First-principles data

compound & case & theory & distance between the central Ti and the leaving O [Å] & imag. freq. (abs. value) [cm-1] \\
\hline
TS3 (Ti(OH)$_{3}$-OTi(OH)$_{3}$ + NH$_{3}$, Ti–O cleavage path, TiO$_{2}$ cluster model, aq.) & 3 further explicit waters, etchant at 1 mol/L, a path on which the metal first binds the new group; at this point: Ti-O breaks & B3LYP-D4/C-PCM & 2.958 & 52 \\